Calculated properties

ordered KNa0.5Li0.5Te0.5Se0.5 (I212121, no. 24) by PET-MAD-S 1.6 (machine-learned potential) => E_form -1.29 eV/atom